{"formula": "W(110) on SiO2(001) (α-cristobalite structure)", "xc": "r2SCAN+rVV10", "remark": "this method failed a lab check: a work of adhesion's change between two substrates", "contact angle [degrees]": 111}
{"formula": "CoGa(110) (Pm-3m)/Ru(10-10) (P6_3/mmc) interface", "xc": "r2SCAN+rVV10", "work of separation [J/m²]": 4.22, "shortest distance across [Å]": 2.21, "contact potential [eV]": 0.195}
{"formula": "Cmcm ScGe(010) on F-43m ScPtSb(110), fit 2", "xc": "r2SCAN+rVV10 with HSE06 band edges", "remark": "this method failed a lab check: a barrier's change between two metals on one substrate", "electron barrier [eV]": 0.859, "hole barrier [eV]": -0.0815}
{"formula": "ThRh3(110) (Pm-3m)/SrCuAs(10-12) (P6_3/mmc) interface", "xc": "r2SCAN+rVV10", "remark": "this method failed a lab check: work of separation", "work of separation [J/m²]": 2.72}